Simulation summary

Q: What does GGA-PBE give for tetragonal SiTa [No. 119]?
A: The density is 10.26 g/cm³, the mean distance to the nearest neighbour is 2.539 Å, the lattice constant a is 4.875 Å, the lattice constant c is 2.849 Å and the mean distance from the Ta site to its 6 nearest neighbours is 2.642 Å.

Q: What does GGA-PBEsol give for orthorhombic CHf₂Mo₂N [No. 65]?
A: The density is 11.57 g/cm³, the mean distance to the nearest neighbour is 2.126 Å, the lattice constant a is 6.967 Å, the lattice constant b is 7.613 Å, the lattice constant c is 3.111 Å and the mean distance from the Hf site to its 3 nearest neighbours is 2.218 Å.

Q: What does GGA-PBE give for tetragonal SeTeZn₂ [No. 115]?
A: The density is 5.286 g/cm³, the mean distance to the nearest neighbour is 2.553 Å, the lattice constant a is 4.223 Å, the lattice constant c is 5.942 Å and the mean distance from the Zn site to its 4 nearest neighbours is 2.583 Å.

Q: What does GGA-PBE give for trigonal Co₄Fe₃Ge₃Ni₂ [No. 164]?
A: The density is 8.628 g/cm³, the mean distance to the nearest neighbour is 2.471 Å, the lattice constant a is 4.061 Å, the lattice constant c is 9.952 Å and the mean distance from the Ge site to its first shell of neighbours is 2.612 Å.

Task: estimate the GGA-PBEsol result for trigonal Hf₂Ta [No. 156].
Answer: density 14.78 g/cm³, mean distance to the nearest neighbour 2.875 Å, lattice constant a 4.822 Å, lattice constant c 12.01 Å and mean distance from the Hf site to its first shell of neighbours 3.145 Å

Task: estimate the LDA result for hexagonal NiZn [No. 187].
Answer: density 9.155 g/cm³, mean distance to the nearest neighbour 2.468 Å, lattice constant a 2.565 Å, lattice constant c 3.950 Å and mean distance from the Zn site to its 12 nearest neighbours 2.517 Å

Q: What does GGA-PBEsol give for layered hexagonal aluminum nitride [No. 194]?
A: The density is 3.487 g/cm³, the mean distance to the nearest neighbour is 1.907 Å, the lattice constant a is 3.303 Å, the lattice constant c is 4.131 Å and the shortest distance from Al to another atom is 1.907 Å.
Measurements on AlN (wurtzite, P63mc) find a density of 3.26 g/cm³ (300 K).

Task: estimate the GGA-PBEsol result for Li2Br3 [R-3c].
Answer: density 3.792 g/cm³, mean distance to the nearest neighbour 2.581 Å, lattice constant a 6.826 Å, lattice constant c 16.51 Å and mean distance from the Li site to its 6 nearest neighbours 2.655 Å

Q: What does r²SCAN give for hexagonal CdGeIn₂O₆ [No. 187]?
A: The density is 6.456 g/cm³, the mean distance to the nearest neighbour is 1.991 Å, the lattice constant a is 3.495 Å, the lattice constant c is 12.41 Å and the mean distance from the Cd site to its 5 nearest neighbours is 2.205 Å.

Task: estimate the r²SCAN+rVV10 result for hexagonal MoS₄W [No. 187].
Answer: density 6.239 g/cm³, mean distance to the nearest neighbour 2.406 Å, lattice constant a 3.174 Å, lattice constant c 12.45 Å and mean distance from the S site to its 3 nearest neighbours 2.406 Å

Task: estimate the GGA-PBEsol result for cubic LiZn₁₃ [No. 226].
Answer: density 6.588 g/cm³, mean distance to the nearest neighbour 2.582 Å, lattice constant a 12.00 Å and mean distance from the Li site to its 24 nearest neighbours 3.484 Å

Q: What does GGA-PBEsol give for orthorhombic GeSnZn₆ [No. 25]?
A: The density is 7.169 g/cm³, the mean distance to the nearest neighbour is 2.617 Å, the lattice constant a is 5.057 Å, the lattice constant b is 6.028 Å, the lattice constant c is 4.434 Å and the mean distance from the Zn site to its 12 nearest neighbours is 2.901 Å.

Q: What does GGA-PBE give for tetragonal Ba₂Br₂CoS₂ [No. 139] (spins antiparallel between neighbouring (110) planes)?
A: The density is 4.712 g/cm³ and the mean distance to the nearest neighbour is 2.821 Å.

Q: What does r²SCAN give for orthorhombic AgGaMg₂S₄ [No. 31]?
A: The density is 3.327 g/cm³, the mean distance to the nearest neighbour is 2.353 Å, the lattice constant a is 8.074 Å, the lattice constant b is 6.757 Å, the lattice constant c is 6.485 Å and the mean distance from the Mg site to its 4 nearest neighbours is 2.444 Å.

Q: What does GGA-PBE give for Mg3ZnO4 [Pm-3m]?
A: The density is 4.306 g/cm³, the mean distance to the nearest neighbour is 2.136 Å, the lattice constant a is 4.273 Å and the shortest distance from Zn to another atom is 2.136 Å.

Q: What does GGA-PBEsol give for hexagonal BaFe₂S₄ [No. 182]?
A: The density is 3.694 g/cm³, the mean distance to the nearest neighbour is 2.310 Å, the lattice constant a is 5.982 Å, the lattice constant c is 10.94 Å and the mean distance from the S site to its 2 nearest neighbours is 2.152 Å.